DFT results

With SOGGA, we obtain for IrCo2Pt (space group R-3m) a density of electronic states g(E) within roughly 0.2 eV on either side of the Fermi level of 1.434 states/eV per atom, an average band velocity magnitude at EF of 3.014 10⁵ m/s, a spin polarization P close to the Fermi level of -21.81 % and a max. atomic spin moment ms of 1.796 μB.
With DFT-PBEsol, we obtain for the Ba4PdCuZn2 (11-20) surface (space group No. 187) (6.7 Å thin film) (remark: doubtful) a density of electronic states g(E) within roughly 0.2 eV on either side of the Fermi level of 0.962 states/eV per atom.
With DFT-PBEsol, we obtain for PdNi2P (space group No. 63) a density of electronic states g(E) within roughly 0.2 eV on either side of the Fermi level of 0.430 states/eV per atom.
With WC, we obtain for the TaCu2Al (110) surface (space group No. 123) (10.1 Å thin film) a density of electronic states g(E) within roughly 0.2 eV on either side of the Fermi level of 0.618 states/eV per atom.